Calculated properties

YAu2Si2 in I4/mmm, r2SCAN structure by HSE06 hybrid DFT => (ρ₀λ)_a, constant mean free path 18.8 ×10⁻¹⁶ Ω m², resistivity–mean free path product for transport along c, constant-λ approximation 16.7 ×10⁻¹⁶ Ω m², ρλ (constant λ, from direction-averaged σ) 18.0 ×10⁻¹⁶ Ω m²
amorphous InGaZnO4 (cooled at 3 K/ps), nearest metal to an H on metal at an O vacancy holding one H (charge -1; with two electrons trapped on metals) by HSE06 ΔSCF on r2SCAN geometries (remark: not checked against measurements; a learned potential made the glass; without the cell's charged background, about 0.2 eV higher per unit of positive charge; most sites may ionize in a larger cell; some sites include a lasting rearrangement of the glass; most sites are probably less stable than at charge +1) => Ga 2p BE shift vs. the defect-free film's Ga mean (average of 6 Ga sites) -0.18 eV, Ga 2p XPS binding-energy shift from the element's average in the defect-free film (lowest of 6 sites occupied by Ga) -0.69 eV, shift in Ga 2p core-electron binding energy (ΔCEBE) from the Ga average of the film without defects, maximum of 6 gallium sites 0.18 eV